Calculated properties

We ran r2SCAN+rVV10 on a neutral missing K atom in CFKMnO3 in P-6c2 (42-atom cell, chemical potentials of the pure elements) (remark: not the ground state) and found that its formation energy E_f is 3.5 eV.
We ran rev-vdW-DF2 on Ba4Ag2Ga in R-3m and found that its electronic density of states near the Fermi level (within about 0.4 eV) is 0.831 states/eV per atom.
When a neutral missing Bi atom in BiOS2Te in P4/nmm (40-atom simulation cell) is calculated with DFT (PBEsol), the electronic density of states near the Fermi level (within about 0.4 eV) is 0.254 states/eV per atom.
We ran r2SCAN meta-GGA on a neutral P-on-As antisite (site 2 of 5) in InAl7PAs7 in Cm (32-atom cell) and found that its mean outward relaxation of the nearest neighbours around the defect is -0.051 angstrom and its largest atomic shift in the host crystal is 0.059 angstrom.